Simulation summary

At the DFT-PBEsol level, YRu2Si2 [I4/mmm] shows a product of resistivity and electron mean free path along the c direction of 9.315 10⁻¹⁶ Ω m².
At the DFT-PBEsol level, CaZn5 [P6/mmm] shows a product of resistivity and electron mean free path along the c direction of 11.14 10⁻¹⁶ Ω m².
According to DFT-PBE, NiCuAl2 [R3m] (on the lattice of AgCuAl2) has a product of resistivity and electron mean free path along the c direction of 11.76 10⁻¹⁶ Ω m².
At the DFT-PBEsol level, AuCu I shows a product of resistivity and electron mean free path along the c direction of 8.612 10⁻¹⁶ Ω m².
At the DFT-PBEsol level, PtCu2Al2 [R3m] shows a product of resistivity and electron mean free path along the c direction of 15.63 10⁻¹⁶ Ω m².
According to PBE+D3(BJ), SnPtSe4 [P-3m1] (remark: doubtful: it relaxed to a cell whose proportions differ from the given one's by over 8%) has a product of resistivity and electron mean free path along the c direction of 71.76 10⁻¹⁶ Ω m².
According to PBE+D3(BJ), ZrPtSe4 [P-3m1] has a product of resistivity and electron mean free path along the c direction of 105.8 10⁻¹⁶ Ω m².
According to DFT-PBEsol, TaWMoN3 [R3] has a product of resistivity and electron mean free path along the c direction of 6.545 10⁻¹⁶ Ω m².
According to DFT-PBEsol, Hf2ZrC2N [P-3m1] (on the lattice of Hf2TaC2N) has a product of resistivity and electron mean free path along the c direction of 22.16 10⁻¹⁶ Ω m².
According to DFT-PBEsol, HfRuPtSi2 [I-4m2] has a product of resistivity and electron mean free path along the c direction of 9.443 10⁻¹⁶ Ω m².
At the DFT-PBE level, WSi2C3 [P3m1] shows a product of resistivity and electron mean free path along the c direction of 53.65 10⁻¹⁶ Ω m².
At the DFT-PBE level, BaRh2P2 [I4/mmm] shows a product of resistivity and electron mean free path along the c direction of 17.00 10⁻¹⁶ Ω m².